Calculated properties

orthorhombic BeVH in Cmcm, orthorhombic was studied in DFT-r2SCAN, where its CIELAB lightness L* equals 79, its CIELAB red-green coordinate a* equals 2, its color parameter b* equals 3 and its C*ab equals 4.

Within r2SCAN+rVV10, monoclinic AcS2 in P21/c, monoclinic is found to have an average QTAIM atomic volume of Ac of 23.2 Å³ and an average QTAIM atomic volume of S of 26.3 Å³.

Within r2SCAN shifted to the HSE06 gap with spin–orbit coupling, monoclinic TlRb3Cs2Br6 in C2/m, monoclinic is found to have a long-wavelength refractive index of 1.70, an ε∞ of 2.89, an index of refraction n for 589 nm light of 1.74, a Δn(λ → ∞) of 0.008, a 589 nm birefringence of 0.009 and a νd of 26.

orthorhombic Zn2IrY in Pnma, orthorhombic was studied in DFT-r2SCAN, where its N(EF) including spin-orbit coupling equals 0.44 per eV per atom and its cohesive energy with SOC equals 3.93 eV/atom.

monoclinic Sn2UNa3S6 in C2/m, monoclinic was studied in DFT-HSE06, where its calculated bandgap equals 1.58 eV.

Within r2SCAN+U, triclinic NiMn2Fe3P6O24 in P1, triclinic is found to have a zz component of the Ni electric-field-gradient tensor in its principal axis system of 3.77 ×10²¹ V/m², an electric field gradient asymmetry η at the nickel nucleus of 0.43, a Ni quadrupolar coupling constant CQ (absolute value) of 14.7 MHz and a Ni NQR frequency ν_NQR (highest line) of 7.60 MHz.

Within r2SCAN+rVV10, orthorhombic Mn2La2Se5 in Ima2, orthorhombic is found to have a cell volume per atom of 26.4 Å³/atom.

hexagonal ordered SrCuSb0.5As0.5 in P-6m2, hexagonal was studied in DFT-r2SCAN, where its real part of the dielectric function at 633 nm equals 25 and its imaginary permittivity ε″ at 633 nm equals 13.

Within DFT-r2SCAN, tetragonal InZnPt2Ba in I-4m2, tetragonal is found to have a real part of the dielectric function at 633 nm of -4.7 and an imaginary permittivity ε″ at 633 nm of 11.

triclinic Zn2Au7Ag2 in P-1, triclinic was studied in DFT-r2SCAN, where its worst-axis resistivity scaling figure of merit ρ0 × λ equals 15.2 ×10⁻¹⁶ Ω m².

In4Ga in P4/nbm was studied in DFT-r2SCAN, where its electron occupation of the 4p subshell per gallium atom equals 2.2 and its centroid of the occupied Ga 4p PDOS (EF = 0) equals -3.46 eV.

tetragonal Cu2Tl2KF7 in I4/mmm, tetragonal was studied in DFT-r2SCAN, where its N(EF) including spin-orbit coupling equals 0.15 per eV per atom.

Within r2SCAN+rVV10, K2Li2CeSe4 in C2/m is found to have a zz component of the K electric-field-gradient tensor in its principal axis system of -0.48 ×10²¹ V/m², an electric field gradient asymmetry η at the potassium nucleus of 0.23, a K quadrupolar coupling constant CQ (absolute value) of 0.700 MHz, a K NQR frequency ν_NQR (highest line) of 0.353 MHz, a zz component of the Li electric-field-gradient tensor in its principal axis system of -0.034 ×10²¹ V/m² and an electric field gradient asymmetry η at the lithium nucleus of 0.53.

Within DFT-HSE06, monoclinic AuCsF3 in C2/m, monoclinic is found to have a calculated bandgap of 2.08 eV.

hexagonal Cu6PdNi2 in P-6m2, hexagonal was studied in DFT-r2SCAN, where its N(EF) equals 0.47 per eV per atom.

tetragonal Pt3Rh2 in I4/mmm, tetragonal was studied in DFT-r2SCAN, where its real part of the dielectric function at 633 nm equals -27 and its imaginary permittivity ε″ at 633 nm equals 25.

Within DFT-r2SCAN, tetragonal UK2GeO6 in P42/m, tetragonal is found to have an effective mass of holes in the a–b plane of 3.5 m_e and a hole effective mass along c of 11 m_e.

Within DFT-r2SCAN, trigonal RhPdMnO6 in P-31c, trigonal is found to have a ⟨q_Bader⟩(Mn) of 1.99 e, a ⟨q_Bader⟩(Pd) of 1.54 e, a ⟨q_Bader⟩(Rh) of 1.69 e and a ⟨q_Bader⟩(O) of -0.87 e.

Na3PmTb2Se6 in C2/m was studied in DFT-HSE06 (remark: 4f levels left out), where its calculated bandgap equals 2.57 eV.

triclinic C8H9BrF3NO in P1, triclinic was studied in r2SCAN+rVV10, where its average QTAIM atomic volume of C equals 7.7 Å³, its average QTAIM atomic volume of H equals 6.1 Å³, its average QTAIM atomic volume of O equals 17.3 Å³, its average QTAIM atomic volume of N equals 13.2 Å³, its average QTAIM atomic volume of Br equals 35.6 Å³ and its average QTAIM atomic volume of F equals 15.1 Å³.

Within DFT-r2SCAN, orthorhombic AgSr2F6 in Cmce, orthorhombic is found to have a saturation magnetization of 0.083 T.

monoclinic TaZnSr2O6 in P21/c, monoclinic was studied in DFT-r2SCAN, where its net spin moment equals 0.10 μ_B/atom.

monoclinic In4YI7 in C2/m, monoclinic was studied in r2SCAN+rVV10, where its average QTAIM atomic volume of Y equals 15.4 Å³, its average QTAIM atomic volume of In equals 33.5 Å³ and its average QTAIM atomic volume of I equals 47.7 Å³.

Na3P in P63cm was studied in DFT-r2SCAN, where its formation enthalpy equals -0.47 eV/atom. Experiment gives Na3P (Na3As type, P63/mmc) a formation enthalpy of -32 kcal/mol, or -0.347 eV/atom.